First-principles data

We ran DD-PBE0 on HSE06 geometries on the vacancy–Ge complex (V_O–Ge_Y) in C-type Y2O3 (charge 0, spin 1/2, on the Y site with 6 O at a mean 2.28 Å, about C1 symmetry, nucleus: O with 4 Y at 2.21 to 2.35 Å, 3.86 Å from the atom with the most spin) (remark: this charge is never the stable one) and found that its ¹⁷O hyperfine coupling (A_xx + A_yy + A_zz)/3 is -11.6 MHz, its electron–nuclear dipolar coupling constant T for ¹⁷O (A∥ = A_iso + 2T) is -2.73 MHz and its spin-up minus spin-down electron count in the atom's Voronoi cell is 0.039 electrons.
We ran HISS on an interstitial C atom (C_i) in monoclinic ZrO2 [P21/c] (overall spin moment 1 μB when the defect charge is +1, 0 μB when it is 0) (remark: one charge is never the lowest (negative U); such barriers missed their lab check, and real ones can be far lower) and found that its classical barrier for electron capture at charge state +1 (configuration-coordinate diagram) is 0.02 eV and its electron capture barrier from Marcus theory (initial charge state +1) is 0.02 eV.
When a substitutional Ti impurity at the Nb site (Ti_Nb) in Nb4N3 [I4/mmm] (most stable of the symmetry-inequivalent sites) is calculated with r2SCAN, the Bader charge on Ti is 1.65 e, the local magnetic moment on Ti is 0 μ_B, the relaxation volume ΔV_rel is -1.9 Å3 and the d_min(Ti-N) is 2.11 Å.
When In_4/F-TiN(111) (full F layer on the next N sites) (lowest-energy structure found, unreacted with the surface) is calculated with PBEsol (remark: the same calculation in r2SCAN+rVV10 missed its lab check; an idealized termination), the energy released per atom when isolated adatoms aggregate into the cluster (positive if exothermic) is 0.52 eV, the E_bind per atom, free-atom reference (positive = stable) is 1.44 eV and the fragmentation energy, N → 2 + 2 atoms, both fragments adsorbed is 1.80 eV.
When SiH2Cl2(ad) → SiH2Cl(ad) + Cl(ad) on RuSi(110) (CsCl prototype, Ru/Si-terminated) with CO precoverage 6.2 nm⁻² (0.97 nm² surface supercell) is calculated with rev-vdW-DF2 (remark: not checked against measurements; the surface itself rearranges), the ΔE_r (each adsorbed species calculated separately) is 0.07 eV.
When one impact of a neutral 25 eV Ar atom on Si(100)-(2×1):H (one H per dimer atom) after exchange of 3.4 H per nm² for F (normal-incidence trajectory, lateral offset 1.44 Å from F (1.5 Å above top) and 1.75 Å from Si (at top), T = 0 K, evaluated when the force on the projectile is greatest) is calculated with RPBE on r²SCAN geometries (remark: not checked against measurements; one trajectory, not a mean), the system potential energy measured from that of the unperturbed target and the free projectile is 9.02 eV.
We ran r²SCAN with half a core hole on an O atom (of a hydroxyl; neighbours In at 2.10 Å (which has 5 O), In at 2.17 Å (5 O), In at 2.27 Å (6 O); H at 0.997 Å; 1.0 Å from the defect) at interstitial H (charge +1; as a hydroxyl; nearest metals In at 2.4 Å, In at 2.5 Å, Ga at 2.6 Å, In at 2.8 Å and In at 3.0 Å) in non-crystalline In–Ga–Zn oxide with [In]:[Ga]:[Zn] = 2:1:1 (broadened by 1 eV, energy scale aligned to the experimental peak of ZnO) (remark: not checked against measurements; a learned potential made the glass) and found that its peak absorption cross section at the oxygen K edge (1st peak out of 2) is 0.76 Mb and its σ_abs at O K-edge peak 2 of 2 is 1.67 Mb.
We ran optB86b-vdW on r²SCAN geometries on a Mn substitutional (Mn_Os) in Os [P63/mmc] (remark: not checked against measurements) and found that its heat of solution of Mn from bulk manganese is -0.17 eV.
We ran PBEsol ΔSCF on r²SCAN+rVV10 geometries on a Cl atom (bonded to 2 In of the surface) of reacted HCl (split into Cl (on In) and H (on O)) on bare bixbyite In2O3(111) (coverage 0.56 per nm²) (remark: its lab check passed, but had no case like this; other products may be lower) and found that its Cl 2p3/2 binding energy (referenced to the vacuum level of the adsorbate-free surface, calibrated to one measured line) is 203.56 eV.
We ran PBEsol ΔSCF on r²SCAN+rVV10 geometries on a C atom (in C6H17N2Si; bonded to 3 H and Si) of reacted SiMe2(NMe2)2 (split into C6H17N2Si (on N and Si) and H (on N)) on bare β-Si3N4(0001) (coverage 0.67 per nm²) (remark: its lab check passed, but had no case like this; the surface is metastable, as it has a lower form; other products may be lower) and found that its C 1s binding energy (referenced to the vacuum level of the adsorbate-free surface, calibrated to one measured line) is 290.02 eV.
We ran HISS + one-dimensional multiphonon theory with HSE06 coupling on Pd on Ti's site in rutile TiO2 [P42/mnm] (net spin 1 μB at charge +1 and 0 μB at charge 0) (remark: the same atoms are lower as another defect; depends on the cell's size; the host also self-traps holes; from an extrapolated curve; such values missed their lab check badly, and real capture can be far faster) and found that its direct NMP hole capture cross section, 300 K, charge state 0 is 1.2e-14 cm².
We ran HISS on interstitial H near the Si3N4/Si(111) interface (3.1 Å into amorphous Si3N4 from interface 2, bonded to 2 Si at charge +1 and to 1 Si at charge -1, E_F at the Si VBM, H2 molecule reference) (remark: one site in one model; the H stays a proton, with its electrons on the stack's own atoms; not converged with the cell's size; not checked against measurements) and found that its defect formation energy in charge state 0 is -0.82 eV.